Calculated properties

At the r2SCAN+rVV10 level, the reaction O-H* + NbF5 → O-NbF4* + HF (first ligand exchange) on monoclinic HfO₂(1̄11) bearing 2.3 terminal OH and 2.3 bridging OH per nm² (hydroxylated) (slab area 1.31 nm² per cell) shows a highest occupied level of the slab (after the step, with any gaseous product gone, relative to vacuum) of -7.57 eV, a lowest unoccupied level of the slab (after the step, with any gaseous product gone, relative to vacuum) of -3.70 eV and a change in the cell's outward dipole (after the step, with any gaseous product gone, from the surface before the step) of -0.39 e Å.

At the HSE level, platinum replacing gallium in GaP (total magnetic moment 1 μB for q = 0 and 0 μB for q = -1) (remark: the spin is unsure) shows a mass-weighted displacement ΔQ between the charge states (0/-1) of 3.28 amu^½ Å and a largest displacement of an atom between the charge states (0/-1) of 0.17 Å.

At the HSE level, the boron-scandium pair (B_C–Sc_Si) in 4H-SiC (P6₃mc) (ground-state configuration in each charge state) (remark: the pair may not be bound; not checked against measurements) shows a lowest principal value of the elastic dipole (positive if it expands the crystal) (charge -2, Fermi level at the valence band top) of 17.5 eV, a middle principal value of the elastic dipole (positive if it expands the crystal) (charge -2, Fermi level at the valence band top) of 23.1 eV and a highest principal value of the elastic dipole (positive if it expands the crystal) (charge -2, Fermi level at the valence band top) of 23.1 eV.

According to HSE06-D3//r2SCAN+rVV10, Si₂H₆ over fluorinated β-Ga₂O₃(010) bearing F at 2.9 nm⁻² in terminal and 8.7 nm⁻² in bridging sites (adsorbed as the whole molecule, 0.73 per square nanometre) (remark: not checked against measurements; the surface is metastable, as it has a lower form; at best metastable, as a reacted form is lower in r2SCAN+rVV10) has an adsorption energy (negative if bound) of -0.90 eV.

At the HSE06+D3(BJ) level, S on O's site near the interface of amorphous Al2O3 on monolayer MoS2 (1.4 Å into the amorphous Al2O3 from interface 1, at a site bonded to 3 Al) (remark: one site in one model) shows a net spin moment (charge state 0) of 0.00 μB, a length of the S atom's shortest bond, to Al (charge state 0) of 2.195 Å and an intrinsic atomic orbital (IAO) charge of the S atom (charge state 0) of -0.42 e.

At the DD-RSH-CAM level, manganese replacing tellurium in paratellurite (TeO₂) (remark: less sure for a partly filled d or f shell; a charge may not be stable; the host's gap may be too wide; this method missed its lab check) shows a transition level above valence band (0/-1) of 0.57 eV and a transition level below conduction band (0/-1) of 4.40 eV.

At the r²SCAN level, migration of the oxygen interstitial in ZrN (Fm3̄m) (highest TS for 3D diffusion, O coordination: 4 Zr + 2 N, off-lattice host N) shows a Bader charge of O of -1.30 e and a Bader volume of O of 9.1 Å³.

According to r2SCAN with HSE06 band edges, cobalt replacing gallium in ordered Ga₀.₇₅Al₀.₂₅P (P4̄3m) (ordered compound, μ_i set to the pure elements) (remark: not checked against measurements) has a formation energy with Fermi level in mid gap of 1.26 eV and a most stable charge with Fermi level in mid gap of -1 e.

At the HSE level, the silver-sulfur pair (Ag_Zn–S_O) in ZnO (charge 0, spin 1/2, about C3v symmetry, nucleus: Zn with 4 O at 1.95 to 2.01 Å, 2.95 Å from the atom with the most spin, mean of 3 alike) (remark: the isotropic part lacks core polarization) shows a principal ⁶⁷Zn hyperfine value (smallest in size) of -2.90 MHz, a principal ⁶⁷Zn hyperfine value (middle in size) of -3.42 MHz and a principal ⁶⁷Zn hyperfine value (largest in size) of -3.81 MHz.

At the r2SCAN ΔSCF on r2SCAN+rVV10 geometries level, a surface Ni atom (bonded to 4 Si, and to Hf of the adsorbate; 0.1 Å below the adsorbate-free surface's top heavy atom) beside intact adsorbed Hf(NMe2)4 on bare, unpassivated NiSi(010) (space group No. 62, Pnma setting, b shortest) (0.44 nm⁻² coverage) (remark: its lab check passed, but had no case like this; the thin slab distorts; the surface is metastable, as it has a lower form; partly dissociated, with a bond stretched by over 18%; its calibration, in a metal, may not carry over) shows a core-level Ni 2p3/2 binding energy (from the Fermi level, calibrated to one measured line) of 853.08 eV.

According to r²SCAN, α-Ga₂O₃ (R-3c) with 1.56 % of the Ga atoms substituted by Zr, i.e. 6.5×10²⁰ Zr per cm³ (periodic neutral impurities, r2SCAN lattice of the undoped host, spin-orbit coupling neglected) (remark: not checked against measurements) has a mean energy of the Zr d level in the conduction band (above the valence band edge) of 5.42 eV, a bottom of the Zr d level in the conduction band (above the valence band edge) of 5.35 eV, a top of the Zr d level in the conduction band (above the valence band edge) of 5.59 eV, a filling of the Zr d level in the conduction band of 0.0 % and a share on Zr of the Zr d level in the conduction band of 68 %.

According to r2SCAN on r2SCAN+rVV10 geometries, a surface Zr atom (bonded to 7 O, and to F of the adsorbate; 1.5 Å below the adsorbate-free surface's top heavy atom) beside intact adsorbed HF on hydroxylated m-ZrO₂(1̄11) at a bridging OH coverage of 4.5 nm⁻² (0.75 nm⁻² coverage) (remark: at best metastable, as a reacted form is lower) has a Bader charge of Zr (ground state) of 2.69 e and a Bader charge of Zr (with the core hole, counting its charge) of 2.74 e.

At the optB88-vdW//rev-vdW-DF2 level, CH₂ adsorbed on C₆H₆-precovered Mo(110) with 1.7 C₆H₆ per nm² (cell cross-section 1.75 nm^2) (remark: the same calculation in rev-vdW-DF2 missed its lab check on clean surfaces) shows a formation energy (against CH4(g) and H2(g)) of 0.26 eV.

According to r2SCAN+rVV10, a Cl atom (bonded to Hf; one of 4 alike) of intact adsorbed HfCl4 on NH₂-terminated α-cristobalite SiO₂(101) (4.9 NH₂/nm²) (0.61 nm⁻² coverage) (remark: one of several forms of this termination; the surface is metastable, as it has a lower form) has a bond length Cl-Hf of 2.40 Å and a height above the adsorbate-free surface's top heavy atom of 0.8 Å.

According to r²SCAN, an O atom (bonded to 3 Ga; 1.81 Å from the defect) at interstitial H (charge -1; as a hydroxyl; nearest metals Ga at 2.4 Å, Ga at 2.5 Å, Ga at 2.5 Å, Ga at 2.7 Å and Ga at 2.8 Å) in amorphous indium-gallium oxide (1:5 In:Ga) (remark: such values missed their lab check; a learned potential made the glass; metals trap two of the electrons, and in HSE06 such forms are almost never as stable as charge +1) has a quadrupole coupling C_Q of ¹⁷O of -2.76 MHz and a field-gradient asymmetry η of 0.86.

According to HSE06 (partly with r2SCAN force constants) + T-matrix and Boltzmann transport, carbon replacing indium in InN (RTA at 300 K, 1×10²⁰ cm⁻³ defects in the +1 charge state, C displaced from the lattice site on relaxation, without phonon–carrier scattering) (remark: the same calculation in r2SCAN missed its lab check on dopants that give free carriers; the defect's scattering is probably a little low; from a small supercell, whose images affect the defect strongly; rough, as an atom is too loosely held to be harmonic) has a phonon frequency (below which 50% of the heat is carried) of 2.7 THz and a phonon mean free path (below which 50% of the heat is carried) of 22 nm.

According to r2SCAN with a full core hole, an O atom (neighbours Zn at 1.95 Å (which has 4 O), Zn at 2.14 Å (5 O), In at 2.24 Å (5 O), In at 2.27 Å (6 O)) in amorphous indium-zinc oxide (1:3 In:Zn) (sample 6, generated by quenching, no defect introduced, smeared by 1 eV, energy axis anchored to the peak position measured for ZnO) (remark: such values missed their lab check; a learned potential made the glass) has an onset of the O K-edge absorption (where the cross-section reaches 0.25 Mb) of 531.56 eV, a centroid of the O K-edge absorption (over 528 to 548 eV) of 537.93 eV, a peak energy of the O K-edge absorption (1st of 4 peaks) of 533.6 eV, a peak energy of the O K-edge absorption (2nd of 4 peaks) of 535.0 eV, a peak energy of the O K-edge absorption (3rd of 4 peaks) of 537.0 eV and a peak energy of the O K-edge absorption (4th of 4 peaks) of 541.3 eV.

At the ωB97M-V//r2SCAN+rVV10 level, the reaction Cd* + 2 F* + 2 Sn(acac)2(g) → Cd vacancy + Cd(acac)2(g) + 2 SnF(acac)(g) at a top Cd atom (originally bonded to 7 F) on CdF2(111) (1.50 nm² cell) (remark: r2SCAN+rVV10 missed its lab check on which materials etch) shows an overall reaction energy per atom removed of 3.48 eV.

At the r2SCAN on HSE06 geometries level, the boron-scandium pair (B_Al–Sc_Al) in AlN (charge +1, spin 1/2, about Cs symmetry, nucleus: Sc with 4 N at 2.03 to 2.12 Å, part of the defect, 3.01 Å from the atom with the most spin) (remark: not checked against measurements) shows a quadrupole coupling eQVzz/h of ⁴⁵Sc of -11.6 MHz.

At the LAK on r2SCAN geometries level, an In atom (bonded to 6 O at 2.12 to 2.32 Å) in amorphous In-Ga oxide (In:Ga = 2:1) (defect-free, quenched sample 7) (remark: such values missed their lab check, which had only other elements; a learned potential made the glass; the sign means little, as η is near 1) shows a quadrupole coupling C_Q of ¹¹⁵In of -187 MHz.

At the r2SCAN+rVV10 level, a free-standing (110) film of 8 cation layers cut from cubic (fluorite, Fm-3m) CeO2 (at +2% biaxial strain, bare) (remark: the same calculation in HSE06 missed its lab check; the k-mesh can miss a band edge) shows an ionisation energy (from the bulk band edge, mean of both faces) of 5.53 eV.

According to r2SCAN+rVV10, the reaction In(CH3)2* + H* → InCH3* + CH4(g) (elimination from an adsorbed fragment; the group's CH3 leaves with the other site's H) at two bonded surface atoms (Ga-H and N-In(CH3)2) on otherwise clean GaN(10-10) (1.32 nm² cell) (remark: the surface rearranged as it relaxed) has a Bader charge of the reacting Ga atom at the transition state of 0.85 e, a Bader charge of the reacting H atom at the transition state of 0.05 e, a Bader charge of the reacting In atom at the transition state of 1.45 e and a Bader charge of the reacting C atom at the transition state of -0.35 e.

According to scalar-relativistic MP2, the Hf + Hg system (two neutral atoms in free space) (lowest state found, referenced to the free atoms) (remark: not checked against measurements) has an interaction energy (0.9 Å apart) of 510.7 eV and an interaction energy (1 Å apart) of 312.8 eV.

At the LDA on r2SCAN+rVV10 geometries level, an isolated (0001)-oriented La₂O₃ film with 4 cation layers, taken from the hexagonal P-3m1 structure (2×2 slab with HF adsorbed on both sides, 5 per 53 Å² on each, indexed to a 3.9 × 3.9 × 6.1 Å cell) (remark: not checked against measurements; the film left that phase as it relaxed, and what it became depends on the search; the phase may yet survive in DFT; sensitive to the arrangement of H) shows a magnitude of the difference between its faces' vacuum levels of 0.00 eV.

At the r²SCAN level, W substituting for Ni at the coincidence interface of NiAl(110) with O-terminated α-quartz SiO2(0001) (substituting on the most compressed Ni site, one solute atom per 1.74 nm², matched at 15:8 surface cells, rotated by 30°, SiO2 strained by 2.9% and 0.8%) (remark: not checked against measurements; an idealized interface, with no sites tried inside the SiO2; the partner has distorted) shows a segregation energy from a substitutional site in bulk NiAl (negative if bound) of -0.47 eV.

According to LAK on r2SCAN geometries, an O atom (of a hydroxyl; neighbours Ga at 1.91 Å (which has 5 O), In at 2.22 Å (5 O), Ga at 2.30 Å (5 O); H at 1.022 Å; 1.02 Å from the defect) at interstitial H (charge +1; as a hydroxyl; nearest metals Ga at 2.3 Å, In at 2.5 Å, In at 2.5 Å, Ga at 2.6 Å and Ga at 2.8 Å) in amorphous In-Ga-Zn oxide (In:Ga:Zn = 1:4:1) (remark: such values missed their lab check; a learned potential made the glass; the sign means little, as η is near 1) has a quadrupole coupling C_Q of ¹⁷O of -3.21 MHz and a field-gradient asymmetry η of 0.98.

According to LC-ωPBE-D3(BJ)/SMD//B3LYP-D4, the aqueous cleavage of the Si-Si bond of SiH(OH)-SiH2 in the ring SiH(OH)(SiH2)5 (a cluster model of amorphous silicon) by F⁻ (3 additional explicit water molecules, 1 M etchant, associative mechanism) (remark: this method missed its lab check; rough, as its top isn't a saddle) has a Gibbs energy barrier at 25 °C (largest rise from the reactants or any minimum reached first) of 73.1 kJ/mol and a log10 of the Eyring rate per bond in s⁻¹ (25 °C, 1 mol/L of etchant) of 0.0.

According to r2SCAN+rVV10, the reaction Si-CH3 + HBr → Si-Br + CH4 of one molecule with one Si-CH3 bond in low-k organosilicate glass (SiCOH) with a 1:1 CH3:Si ratio (Si₂₂C₂₂O₃₃H₆₆ supercell) (for one representative 1.84 Å Si–C bond, attacked Si coordinated by 3 O and 1 C, leaving C by 3 H and 1 Si, at 109°, 112° and 112° to the breaking bond) (remark: the glass is a bond-switching model) has a zero-point correction to the energy of the molecule beside the bond before it reacts (relative to the free gas and the empty glass) of 0.05 eV, a zero-point correction to the transition-state energy (relative to the free gas and the empty glass) of 0.08 eV and a zero-point correction to the reaction energy (from the free gas and the empty glass, with the by-product removed to the gas) of 0.08 eV.

According to HSE, Cr on B's site in BN (F-43m) (charge 0, spin 3/2, about C2v symmetry, nucleus: N with 3 B at 1.53 Å and 1 Cr at 1.82 Å, 1.82 Å from the atom with the most spin, mean of 2 alike) has a principal ¹⁴N hyperfine value (smallest in size) of -2.81 MHz, a principal ¹⁴N hyperfine value (middle in size) of -3.32 MHz, a principal ¹⁴N hyperfine value (largest in size) of -5.20 MHz and a core-polarization part of the isotropic ¹⁴N hyperfine coupling of 0.67 MHz.

According to ωB97X-D3(BJ), the transition state of the gas-phase oxygen transfer Ir(CH2CHCH2)(CO)3 + N2O → IrO(CH2CHCH2)(CO)3 + N2 (singlet path, step 2 of 2) has a N-O distance (bond that the reaction breaks) of 3.14 Å, a N-O Mayer bond order (bond that the reaction breaks) of 0.00, a Ir-O distance (bond that the reaction forms) of 1.85 Å and a Ir-O Mayer bond order (bond that the reaction forms) of 1.24.

According to r2SCAN+rVV10, the etch step (*Ge)GeHF2 + HCl(g) → *GeH + GeHClF2(g) (HCl breaking the last Ge-Ge back bond) on H-covered Ge(111) with one adatom bound to each topmost Ge (supercell cross-section 1.25 nm²) (remark: its k-points omit Γ, so the gap may be too wide) has a lowest unoccupied level of the slab (after the step, with any gaseous product gone, relative to vacuum) of -3.20 eV.

At the r2SCAN ΔSCF on r2SCAN+rVV10 geometries level, a C atom (bonded to H and 2 C, and to Si of the surface; one of 2 alike) of intact adsorbed phenol on clean (100) surface of silicon with p(2×2) ordering of buckled dimers (0.85 nm⁻² coverage) (remark: not checked against measurements) shows a core-level C 1s binding-energy shift (relative to C bonded to H and 2 C in gaseous phenol, a mean over 2 such atoms) of -0.87 eV, an initial-state part of the C 1s shift (relative to C bonded to H and 2 C in gaseous phenol, a mean over 2 such atoms) of 1.11 eV and a final-state (screening) part of the C 1s shift (relative to C bonded to H and 2 C in gaseous phenol, a mean over 2 such atoms) of -1.98 eV.